Computed values

We ran r2SCAN on rescaled RPBE geometries on S trapped at a vacancy in Co (space group P63/mmc) (ferromagnetic, S next to 12 Co) (remark: not checked against measurements; this functional tends to overestimate metals' moments) and found that its binding energy of interstitial S to the vacancy (positive if they attract, without zero-point energy) is 4.05 eV and its binding energy of interstitial S to the vacancy (positive if they attract, with zero-point energy from RPBE) is 4.11 eV.